Computed values

Within HSE06 + spin-orbit coupling, n-type conduction in ZnSnO₂ (C2/m) is found to have a Seebeck coefficient (1e+18 cm⁻³ doping, 600 K) of -560 μV/K, a Seebeck coefficient (1e+19 cm⁻³ doping, 600 K) of -362 μV/K, a Seebeck coefficient (1e+20 cm⁻³ doping, 600 K) of -175 μV/K and a Seebeck coefficient (1e+21 cm⁻³ doping, 600 K) of -49 μV/K.
N-type conduction in Ba₂MgH₆ (P3̄m1) was studied in r²SCAN + spin-orbit coupling, where its Seebeck coefficient (1e+18 cm⁻³ doping, 600 K) equals -601 μV/K, its Seebeck coefficient (1e+19 cm⁻³ doping, 600 K) equals -405 μV/K, its Seebeck coefficient (1e+20 cm⁻³ doping, 600 K) equals -225 μV/K and its Seebeck coefficient (1e+21 cm⁻³ doping, 600 K) equals -100 μV/K.
Within r²SCAN + spin-orbit coupling, n-type conduction in CuAu₂InO₆ (C2/c) (remark: The undoped crystal's own electrons and holes change the coefficient by 10 μV/K or more up to 10¹⁸ per cm³ at 600 K and up to 10²⁰ at 900 K, and the second set's often at heavier doping and lower temperature too. Those values hang on the gap, and on giving electrons and holes the same relaxation time. r2SCAN usually makes a gap too narrow. HSE06 gives these bands a gap of 1.81 eV) is found to have a Seebeck coefficient (1e+18 cm⁻³ doping, 600 K) of -480 μV/K, a Seebeck coefficient (1e+19 cm⁻³ doping, 600 K) of -524 μV/K, a Seebeck coefficient (1e+20 cm⁻³ doping, 600 K) of -333 μV/K and a Seebeck coefficient (1e+21 cm⁻³ doping, 600 K) of -134 μV/K.
Within HSE06 + spin-orbit coupling, n-type conduction in InAlO₃ (Pnma) is found to have a Seebeck coefficient (1e+18 cm⁻³ doping, 600 K) of -430 μV/K, a Seebeck coefficient (1e+19 cm⁻³ doping, 600 K) of -238 μV/K and a Seebeck coefficient (1e+20 cm⁻³ doping, 600 K) of -84 μV/K.